Simulation summary

compound & space group & case & theory & remark & result \\
\hline
OsAl & Pm-3m & Br trapped at a vacancy of Os, Br next to 8 Al and 6 Os & r2SCAN & rough, from a coarse k-mesh & relaxation volume 8.9 Å³ \\
Mo (molybdenum) & Im-3m & decohesion at a (100) layer of calcium atoms substituting for molybdenum, 2.52 Ca per nm² or 1 per 4 primitive cells of the plane, neutral cell, cut between atomic planes 1.58 Å apart & r2SCAN & not checked against measurements; r2SCAN probably overstates the clean faces' magnetism & change in the rigid work of separation per Ca atom (from the pure crystal's) -3.40 eV; peak traction (in rigid separation) 34.8 GPa; relative change in the peak traction (from the pure crystal's) -18.9 % \\